{"compound": "w-AlN", "system": "Vac_Al-Si_Al, charge +1, spin 3/2, about C1 symmetry, nucleus: Si with 4 N at 1.70 to 1.79 Å, part of the defect, 5.02 Å from the atom with the most spin", "method": "r2SCAN on HSE06 geometries", "remark": "the ground state is unsure", "net spin on the atom (in its Voronoi cell) [electrons]": -0.001}
{"compound": "Bi(O2CCF3)3 (solid)", "system": "molecules joined by long bonds, space group P21/c, 4 formula units per primitive cell", "method": "rev-vdW-DF2", "remark": "this method missed its lab check on differences between like compounds", "change in zero-point energy on sublimation [kJ/mol]": -2.1}